The nitrogen recoil atom in hexagonal AlN (No. 186) (wurtzite structure, bonded to 4 Al, 192-atom cell at 0 K, kicked about 3° off [11-20], 38° from pointing at a bonded neighbour, on a line that passes 0.2 Å from the N atom 3.1 Å ahead, one trajectory after a recoil of 20.6 eV) was studied in DFT-r2SCAN (remark: not checked against measurements), where its stored energy of the relaxed damage equals 9.28 eV.
the gas-phase protolysis HfF4 + CH3OH → Hf(CH3O)F3 + HF was studied in collision-limit rate theory on PW6B95-D3(BJ)//ωB97X-D3(BJ) (remark: the same calculation in ωB97M-V missed its lab check on rates; no saddle was found, and the real rate may be far lower), where its log10 k∞ at 100 °C (upper limit, k∞ in cm³ molecule⁻¹ s⁻¹) equals -13.4, its log10 k∞ at 200 °C (upper limit, k∞ in cm³ molecule⁻¹ s⁻¹) equals -12.6, its log10 k∞ at 300 °C (upper limit, k∞ in cm³ molecule⁻¹ s⁻¹) equals -12.1 and its log10 k∞ at 400 °C (upper limit, k∞ in cm³ molecule⁻¹ s⁻¹) equals -11.7.
cubic NiAl (No. 221) (under a constant hydrostatic pressure of 4 GPa, in tension along [111], other stresses relaxed, stress and strain counted from the hydrostatic state) was studied in DFT-r2SCAN, where its relative change in volume ΔV/V0 under 1% tensile strain equals 0.6 %, its relative change in volume ΔV/V0 under 2.5% tensile strain equals 1.4 %, its relative change in volume ΔV/V0 under 5% tensile strain equals 2.9 %, its relative change in volume ΔV/V0 under 7.5% tensile strain equals 4.3 %, its relative change in volume ΔV/V0 under 10% tensile strain equals 5.7 % and its relative change in volume ΔV/V0 under 12.5% tensile strain equals 7.0 %.
An In atom (bonded to 5 O; to 6 O without the defect; 2.39 Å from the defect) at an O vacancy (charge +2; the missing O was bonded to 4 In; nearest metals In at 2.1 Å, In at 2.2 Å, In at 2.4 Å, In at 2.8 Å and Zn at 3.0 Å) in amorphous In-Zn-O with In:Zn = 1:2 was studied in DFT-r2SCAN (remark: such values missed their lab check, which had only other elements; a learned potential made the glass; includes a lasting rearrangement of the glass), where its nuclear quadrupole interaction constant C_Q(¹¹⁵In) equals -281 MHz and its electric-field-gradient (EFG) asymmetry η equals 0.62.
a free-standing (101) slab of polar orthorhombic (Pca21) HfO2 with 3 cation layers (polar axis c, bare, faces named by its polarization as cut) was studied in one-shot HSE06 on r²SCAN+rVV10 orbitals and geometries (remark: not checked against measurements; the film left that phase as it relaxed, and what it became depends on the search; the k-mesh can miss a band edge), where its ionization potential (IP) on the positive-polarization side equals 7.89 eV, its ionization energy (IE) at the face with negative polarization charge equals 7.89 eV, its electron affinity (EA) on the face with positive polarisation charge equals 2.80 eV, its electron affinity of the negative polar surface equals 2.80 eV and its calculated energy band gap (counting any surface states) equals 5.09 eV.
Within scalar-relativistic LDA, a free pair of neutral potassium and cobalt atoms (lowest electronic state found, relative to the separate atoms) (remark: not checked against measurements) is found to have an interaction energy at a separation of 1.8 Å of -0.300 eV, an interaction energy at a separation of 2 Å of -0.962 eV, an interaction energy at a separation of 2.2 Å of -1.294 eV and an interaction energy at a separation of 2.4 Å of -1.579 eV.
Within DD-PBE0, the O-site N dopant in a-InGaZnO4 (at an O site originally bonded to Ga at 1.83 Å, In at 2.11 Å, In at 2.18 Å, In at 2.27 Å) (remark: a learned potential made the glass; not checked against measurements, and a related check on crystals missed; one site in one model) is found to have a (+/-) transition level below the conduction band of 1.33 eV and a (+/-) transition level above the valence band of 2.10 eV.
A Ga atom (bonded to 4 O; 3.54 Å from the defect) at an O vacancy holding one H (charge +1; as H on metal; the missing O was bonded to 3 Ga; nearest metals Ga at 1.7 Å, Ga at 1.8 Å, Ga at 2.2 Å, Ga at 3.5 Å and Ga at 3.5 Å) in amorphous Ga-Zn-O with Ga:Zn = 5:1 was studied in DFT-r2SCAN (remark: not checked against measurements; a learned potential made the glass; without the cell's charged background, about 0.2 eV higher per unit of positive charge; with the core hole its sign may differ), where its Ga 1s BE shift (initial state only) vs. mean Ga BE of the defect-free film equals -0.30 eV and its change in the atom's initial-state Ga 1s binding energy on introducing the defect equals -0.57 eV.
gaseous Sn(nBu)Cl3 (name: butyltrichlorotin) was studied in r²SCAN-D4//ωB97X-D3(BJ) (remark: not checked against measurements), where its first vertical ionization energy equals 9.98 eV, its adiabatic ionization energy equals 9.45 eV, its E(neutral) − E(anion) with both at the neutral equilibrium geometry equals 0.32 eV, its adiabatic electron affinity equals 1.85 eV and its anion VDE equals 3.13 eV.
Within r²SCAN + a Boltzmann size-effect model, cubic Li2AgSn (No. 216) ((110) top surface, current along [1-10], single crystal with fully diffuse surfaces) (remark: not checked against measurements; its bulk resistivity comes from a calculation that missed its lab check) is found to have a line resistivity at 295 K (5 nm CD, aspect ratio 1) of 33.8 μΩ cm, a line resistivity at 295 K (10 nm CD, aspect ratio 1) of 21.1 μΩ cm and a line resistivity at 295 K (20 nm CD, aspect ratio 1) of 14.7 μΩ cm.
Within r²SCAN+rVV10, the band of the Si-C stretch of CH3 bonded to Si (mixed with the motion of the slab's own bonds; 8 modes per cell) on α-cristobalite SiO2(101) with 4.9 Si-CH3 per nm² (1.6 nm² cell) (remark: not checked against measurements; less sure, as it couples to atoms that were held) is found to have an out-of-plane IR intensity per cell of 120 km/mol.
A free-standing [111] nanowire (d = 0.64 nm) of cubic RhSi (No. 198) (20 atoms per repeat, as Rh10Si10) was studied in DFT-r2SCAN (remark: not checked against measurements), where its excess energy with respect to bulk at 0 K equals 1.127 eV/atom and its effective surface energy γ_eff at 0 K (excess energy per nominal area) equals 2.23 J/m².
A substitutional Ga impurity in cubic C (No. 227) (in its lowest form at each charge) was studied in DFT-HSE06, where its change in defect formation energy at -1.5% volumetric strain under hydrostatic deformation, charge state 0 equals 477 meV, its change in defect formation energy at +1.5% volumetric strain under hydrostatic deformation, charge state 0 equals -466 meV, its ΔEf at -2% biaxial strain in the (001) plane, lowest-energy defect orientation, q = 0 equals 1039 meV, its ΔEf at +2% biaxial strain in the (001) plane, lowest-energy defect orientation, q = 0 equals -1158 meV, its formation energy at -1% strain under [110] uniaxial stress relative to the unstrained crystal, charge state 0, energetically most favourable orientation equals 224 meV and its formation energy at +1% strain under [110] uniaxial stress relative to the unstrained crystal, charge state 0, energetically most favourable orientation equals -304 meV.
the reaction Rh(acac)3(g) + Al(CH3)3(g) → RhAl(s) + 6 C2H4(g) + 6 CO(g) + 3 H2(g) (acac: acetylacetonate) was studied in ωB97M-V with measured sublimation enthalpies and rev-vdW-DF2's formation energy of the solid (remark: this method missed its lab check), where its change in enthalpy on reaction, ΔH, at 298 K equals 6.30 eV.
Within r²SCAN+rVV10, the reaction N-H* + MoO2Cl2 → N-MoO2Cl* + HCl (first ligand exchange) on NH2/H-terminated GaN(10-10), with one NH2 per surface Ga and one H per surface N (0.99 nm² cell) (remark: this method missed its lab check on barriers; a higher saddle may lie on the way) is found to have a barrier height referenced to the adsorbed state of 0.67 eV, a TS energy vs. separated reactants of -1.07 eV, an Eb,rev referenced to the adsorbed products of 0.65 eV and an overall energy barrier including desorption (largest rise from any state to a later one) of 1.56 eV.
Within r²SCAN+rVV10, the reaction O-H* + APTES → O-Si(OEt)2(C3H8N)* + EtOH (APTES = (3-aminopropyl)triethoxysilane) on amorphous Al2O3 with 7.2 OH per 100 Å² of surface (1.11 nm² cell) (remark: one patch of a glass that a learned potential made; the slab has a lower form) is found to have a bond distance of the new Si-O bond in the final state of 1.60 Å.
surface-bound Al(C2H5)2(CH3) on aluminum-terminated Al3Ti(110) was studied in rev-vdW-DF2 (remark: this method missed its lab check on binding energies; some starts fell apart, so it may be short-lived), where its harmonic free energy of adsorption at 10 Pa and 200 °C equals 0.38 eV, its harmonic free energy of adsorption at 10 Pa and 300 °C equals 0.68 eV and its harmonic free energy of adsorption at 10 Pa and 400 °C equals 0.98 eV.
Within DFT-r2SCAN, an O atom (bonded to 4 In; 3.83 Å from the defect) at interstitial H (charge -1; as H on metal; nearest metals In at 1.8 Å, In at 2.0 Å, In at 2.2 Å, In at 3.0 Å and In at 3.4 Å) in amorphous In2O3 (remark: not checked against measurements; a learned potential made the glass; usually not the lowest form at this charge; includes a lasting rearrangement of the glass; without the cell's charged background, about 0.2 eV higher per unit of positive charge; with the core hole its sign may differ) is found to have an O 1s BE shift (initial state only) vs. mean O BE of the defect-free film of 0.14 eV and a change in the atom's initial-state O 1s binding energy on introducing the defect of -0.06 eV.
Within rev-vdW-DF2//r²SCAN+rVV10, the reaction O-H* + HfCl4 → O-HfCl3* + HCl at a full inhibitor layer of butanal (bound by butanal + H* → C4H9O*; 3.0 per nm²), less one molecule per cell, on hydroxylated monoclinic ZrO2(-111), with 4.5 bridging OH per nm² (1.33 nm² cell) (remark: not checked against measurements) is found to have a reaction energy between isolated reactants and isolated products of -1.23 eV.
the reaction Al(CH3)Br2* → Al(CH3)Br* + Br* on Al-terminated Al3Ta(110) was studied in RPBE//rev-vdW-DF2 (remark: this method puts whole depositions too far uphill), where its reaction energy relative to isolated adsorbed species, without coadsorbate interactions equals 0.28 eV.
The band of the up-and-down vibration of H bonded to three Ru (16 modes per cell) on Ru(0001), with a full layer of H in fcc hollows (1.0 nm² cell) was studied in DFT-PBEsol (remark: not checked against measurements), where its out-of-plane IR intensity per cell equals 1.1 km/mol.
Within DFT (LDA), zinc blende Al0.75Sc0.25N with B on 12.5% of the cation sites (stress-free, one quasi-random Al30Sc12B6N48 cell) (remark: not checked against measurements) is found to have a lattice parameter a of 4.393 Å.
Within ωB97X-D3(BJ), gaseous InFCl⁻ (singlet, anion of: chlorofluoroindium) is found to have an In–F separation of 2.068 Å, an In–Cl separation of 2.560 Å and a Cl–In–F interatomic angle of 97 °.
Within ωB97M(2)//PBE0-D3(BJ), the gas-phase reaction PCl2(NMe2) → PCl2 + NMe2 (remark: not checked against measurements) is found to have a bond dissociation enthalpy (BDE) at 298 K of 312.5 kJ mol⁻¹.
solid Ga(C3H9As)Br3 (C3H9As has SMILES C[As](C)C) (molecular crystal, space group P21/m, 2 formula units per primitive cell) was studied in rev-vdW-DF2 (remark: this method missed its lab check on differences between like compounds; probably too high, as the crystal has no thermal expansion or disorder), where its ΔS_sub(298 K, 1 bar) equals 208 J/(mol K).
The reaction [C2H5O]* + Hf(NMe2)4 → NMe2* + [C2H5O]Hf(NMe2)3 (Hf(NMe2)4 = tetrakis(dimethylamido)hafnium) at a full inhibitor layer of ethanol (bound by EtOH → C2H5O* + ½ H2; 6.7 per nm²), less one molecule per cell, on bare TiN(100) slab (1.78 nm² cell, gas at 10 Pa) was studied in transition-state theory on rev-vdW-DF2//r²SCAN+rVV10 (remark: not checked against measurements; other bonds change too; with estimated vibrations), where its log10 of the net rate per site in s⁻¹ at 150 °C, ignoring competing reactions equals -33.5, its log10 of the net rate per site in s⁻¹ at 250 °C, ignoring competing reactions equals -28.5 and its log10 of the net rate per site in s⁻¹ at 350 °C, ignoring competing reactions equals -25.1.
Within PBE0-D3(BJ)/SMD//B3LYP-D4, aqueous-phase Si–H hydrolysis of Si(OH)F2-H by H2O (3 further explicit waters, in pure water, associative path) (remark: this method missed its lab check) is found to have a G_rel of the reactant complex (RC) at 25 °C, with the infinitely separated reactants set to zero of 10.9 kJ mol⁻¹, an activation free energy from the separated reactants to the first transition state (Si–O bond formation) at 25 °C of 24.4 kJ mol⁻¹, a ΔG(INT) vs. separated reactants (adduct, 25 °C) of 20.2 kJ mol⁻¹, a Gibbs free energy of TS2 (Si–H cleavage and 3 H transfers) relative to the separated reactants at 25 °C of 67.7 kJ mol⁻¹ and a ΔG of the product complex vs. separated reactants (25 °C) of -77.5 kJ mol⁻¹.
Within ωB97M-V/SMD//B3LYP-D4 with no outer waters, the aqueous-phase redox equilibrium [Pt(OH)5(H2O)]⁻ + 2 e⁻ + 2 H⁺ ⇌ [Pt(OH)3(H2O)]⁻ + 2 H2O (remark: this method missed its lab check; the method's mean absolute error on like measurements is 0.49 V) is found to have a standard reduction potential E° versus the standard hydrogen electrode of 0.93 V.
Within rev-vdW-DF2, dissociation of adsorbed SiI3CH3 into SiI2CH3* and I* on Si-terminated t-WSi2(112) (tetragonal) is found to have a transition-state Si–I bond length for the bond being broken of 2.78 Å, a modulus of the imaginary harmonic frequency of the transition structure on a rigid slab of 70 1/cm, a net atomic Bader charges summed over the adsorbate in the transition state of -0.31 e and a ZPE correction to Ea,fwd of -0.04 eV.
Within CCSD(T)//ωB97X-D3(BJ), MnBr(CO) → Mn(CO) + Br (gas phase) (remark: not checked against measurements; spin-contaminated; a ligand is only loosely held, with no true bond) is found to have a ΔE_diss(0 K) of 3.25 eV.
Within DFT-HSE06, a Si dangling bond (backed by three O) near the interface of nitrided SiO2 on Si(001) (5.9 Å into the amorphous SiO2 from interface 1) (remark: one site in one model; this method missed its lab check) is found to have an ε(+1/0) − E_VBM, Si of 0.18 eV.
Within PBE0-D3(BJ)//ωB97X-D3(BJ), the gas-phase dissociation CFClBrI → CFBrI + Cl (remark: not checked against measurements) is found to have a ΔE_diss(0 K) of 3.06 eV.